Simulation summary

La2Pt6Zn, slab cut parallel to the (0001) plane, about 12 Å thick, orientation given in the ordered crystal's axes, with iridium in place of the outermost platinum by mBEEF => electronic density of states near the Fermi level (within about 0.2 eV) 1.012 states/eV per atom
Ta2Ti3C5 (Immm), (001) surface, 7.7 Å film by DFT-r2SCAN => surface energy 3.53 J m⁻²
rhombohedral ScSbNi2O6 (R3, no. 146), germanium substituting for nickel (Ge(Ni)) (site 2 of 2), substituted fraction x = 1/8 by DFT-r2SCAN => a-axis length 5.214 Å, lattice parameter c 14.09 Å, mean dopant–neighbour distance over the 6 closest atoms 2.267 Å, change in cell volume per atom 2.177 %
YHf5N6 (C2/m), (010) surface, 9.6 Å film by DFT-r2SCAN => surface energy 3.17 J m⁻²
hexagonal CuZnAs (P63mc, no. 186) by PET-OMat-S (machine-learned potential) => heat of formation -0.05 eV per atom
tetragonal Ba2Cu4SnSb3 (P-4m2, no. 115), neutral antimony vacancy (V(Sb)) (5-fold site), supercell size: 30 atoms by DFT-HSE06 => electronic density of states near the Fermi level (within about 0.4 eV) 0.297 states/eV per atom
orthorhombic HfPd2Cu (Pmmn, no. 59), (1 0 0) surface, 6.8 Å thin film by r²SCAN+SOC => electronic density of states near the Fermi level (within about 0.2 eV) 0.304 states/eV per atom
1T-TiS2 (P-3m1), Zn substituting for Ti, 1 in 9 by SevenNet-0 (machine-learned potential) (remark: doubtful: it includes the strain energy of another functional's geometry) => substitutional energy 3.73 eV
monoclinic AgGaOS (P21/c, no. 14), (0 0 1) surface, 5.8 Å thin film by DFT-PBEsol => computed E_gap 1.91 eV
RuRh2NiAl4 (P4mm), (110) surface, 10.5 Å film by SevenNet-0 (machine-learned potential) => surface energy 1.77 J m⁻²
Hf2Ta3Ge4 (P21/c), Zn substituting for Ge (next to 1 Ge, 4 Hf and 4 Ta), 1 in 16 by DFT-HSE06 => substitutional energy 0.35 eV
WTi2O6, slab cut parallel to the (10-10) plane, about 13 Å thick, orientation given in the ordered crystal's axes, with niobium in place of the outermost titanium by DFT-HSE06 => electronic density of states near the Fermi level (within about 0.2 eV) 0.337 states/eV per atom
Pd8Cu, slab cut parallel to the (110) plane, ~12 Å slab cut parallel to {100} of the cubic parent structure, with Au occupying the outermost Pd sites by DFT-HSE06 => electronic density of states near the Fermi level (within about 0.2 eV) 0.574 states/eV per atom
monoclinic ordered Sn0.5Si0.25Ge0.25N (Cm, no. 8) by r²SCAN+D3(BJ) => electron effective mass 0.29 m₀
rhombohedral Pb2CdSnSe4 (R-3m, no. 166), neutral selenium vacancy (V(Se)) (next to 3 Cd and 3 Pb), 32-atom supercell, elemental reference states by SevenNet-l3i5 (machine-learned potential) => defect formation energy 1.79 eV
tetragonal CsCo2P2 (I4/mmm, no. 139), (1 0 0) surface, 7.3 Å thin film by DFT-r2SCAN => electronic density of states near the Fermi level (within about 0.2 eV) 0.364 states/eV per atom, spin polarisation of the electronic states near the Fermi level -14.15 %, maximum local spin moment 1.044 Bohr magnetons
monoclinic HfTaSn2S8 (C2/m, no. 12) by HSE06+D3(BJ) => electronic density of states near the Fermi level (within about 0.4 eV) 0.157 states/eV per atom
tetragonal Ti3TaAl4 (P4/mmm, no. 123), silicon substituting for aluminum (Si(Al)) (next to 4 Al and 8 Ti), substituted fraction x = 1/16 by r²SCAN-L (remark: doubtful: it includes the strain energy of another functional's geometry) => substitutional energy -0.16 eV
hexagonal MgSc2B6 (P6/mmm, no. 191), (10-10) surface, 14.0 Å thin film by HSEsol => electronic density of states near the Fermi level (within about 0.2 eV) 0.168 states/eV per atom
ScCuGa2 (Cmcm), (001) surface, 9.5 Å film by DFT-HSE06 => E_vac − EF 4.29 eV
hexagonal VCo6Ge6 (P6/mmm, no. 191), (10-11) surface, 11.2 Å thin film by DFT-r2SCAN => electronic density of states near the Fermi level (within about 0.2 eV) 0.712 states/eV per atom, spin polarisation of the electronic states near the Fermi level -29.15 %, maximum local spin moment 2.090 Bohr magnetons
tetragonal CrAl (P4/nmm, no. 129), (1 0 1) surface, 10.6 Å thin film by DFT-r2SCAN => E_vac − EF 3.84 eV
triclinic Te4O6Cl3F (P1, no. 1) by r²SCAN+D3(BJ) => heat of formation -1.14 eV per atom
rhombohedral Sc6TeO12 (R-3, no. 148), (10-11) surface, 11.8 Å thin film by DFT-r2SCAN => electron affinity 2.93 eV
NaAg2AlF6 (R-3), Sr substituting for Na, 1 in 4 by DFT-r2SCAN => a-axis length 5.681 Å, lattice parameter c 13.81 Å, mean dopant–neighbour distance over the 6 closest atoms 2.394 Å, change in cell volume per atom 4.006 %
tetragonal Ni5Cu (P4/mmm, no. 123), (1 1 0) surface, 6.9 Å thin film by r²SCAN+rVV10 (remark: doubtful: it includes the strain energy of another functional's geometry) => surface energy 2.76 J m⁻²
orthorhombic TiIrGe (Pnma, no. 62), neutral carbon interstitial defect (C(i)), 24-atom supercell, elemental reference states by DFT (LDA) (remark: doubtful: it includes the strain energy of another functional's geometry) => defect formation energy 1.26 eV
tetragonal FeNi7 (P4/mmm, no. 123), neutral nickel vacancy (V(Ni)) (site 1 of 3), supercell size: 32 atoms by DFT-r2SCAN => average outward movement of the atoms coordinating the defect site -0.028 Å, greatest distance moved by any host atom 0.070 Å
NiAs-type AlAs (P63/mmc), Ge substituting for As, 1 in 36 by DFT-r2SCAN => substitutional energy 1.34 eV
monoclinic TaNbMoP3 (Cm, no. 8), neutral tantalum antisite on the molybdenum site (Ta(Mo)), supercell size: 36 atoms by vdW-DF3-opt1 => electronic density of states near the Fermi level (within about 0.4 eV) 0.354 states/eV per atom
cubic Rh4InSe8 (F-43m, no. 216), (0 0 1) surface, 10.5 Å thin film by r²SCAN+D3(BJ)-ATM => computed E_gap 0.00 eV
tetragonal K2Li3AgV2O8 (P-4, no. 81) by LAK (remark: doubtful: it includes the strain energy of another functional's geometry) => enthalpy of mixing ΔH_mix from the I-42m end members KAg2VO4 and KLi2VO4 -1.308 meV per atom